DFT results

According to PBEsol, cubic GaSc3O [Pm-3m] has a density of states within about 0.2 eV of the Fermi level of 0.577 states/eV per atom, a shear modulus (Hill average) of 75.02 GPa, a Young's modulus (Hill average) of 184.7 GPa, an elastic constant C11 of 224.6 GPa, an elastic constant C12 of 59.35 GPa and an elastic constant C44 of 70.34 GPa.
At the HSE06 level, tetragonal GaAuNi2 [P4/mmm] shows a density of states within about 0.2 eV of the Fermi level of 0.175 states/eV per atom, a mean Fermi velocity of 4.615 10⁵ m/s, a shear modulus (Hill average) of 75.42 GPa, a Young's modulus (Hill average) of 198.2 GPa, an elastic constant C11 of 259.0 GPa and an elastic constant C12 of 118.2 GPa.
At the PET-MAD-S 1.6 (machine-learned potential) level, tetragonal NaRbBr2 [P4/nmm] shows a volume of 36 Å³ per atom.
According to r2SCAN+D3(BJ), rhombohedral As4Se3 [R-3m] (pressure: 1.5 GPa) has a change in volume of -4.105 %.
According to r2SCAN, orthorhombic Sn4AuCuMg2Ba4 [Imm2] has a lattice constant a of 4.780 Å, a lattice constant b of 20.08 Å, a lattice constant c of 8.332 Å, a density of 5.537 g/cm³ and a mean distance to the nearest neighbour of 3.030 Å.
At the HSE06 level, tetragonal Pt2ReTi3 [P4/mmm] shows a bulk modulus of 225 GPa.
According to r2SCAN+rVV10, monoclinic Sn4S5O [Cm] (remark: doubtful: the cell and its end members may not have kept one structure) has an energy of mixing from Sn2O3 and Sn2S3 in the C2/m structure of 51.68 meV/atom.
At the r2SCAN level, HfNiCuSi2 [I-4m2] shows a density of 8.692 g/cm³, a mean distance to the nearest neighbour of 2.400 Å, a lattice constant a of 3.708 Å, a lattice constant c of 9.916 Å and a mean distance from the Hf site to its 16 nearest neighbours of 2.978 Å.